Computed values

Crystal; Space group; Method; Remark; Magnetic moment [μB/atom]
VNi15Al4; P4/mmm; DFT-r2SCAN; the magnetic order is undecided; 0.13
monoclinic PbZrO₄; P2/c; DFT-PBEsol; -; 0.00
orthorhombic Ba₃Y₂O₆; Cmce; r2SCAN+rVV10; -; 0.00
tetragonal CuGa₅Te₈; P-42m; DFT-r2SCAN; -; 0.00
tetragonal niobium oxynitride; I4₁md; r2SCAN+rVV10; -; 0.00
hexagonal CdWN₂; P6₃/mmc; r2SCAN+rVV10; -; 0.00
CaAl2Ge2; I4/mmm; DFT-r2SCAN; -; 0.00
Co3Ga4; R-3m; DFT-r2SCAN; -; 0.00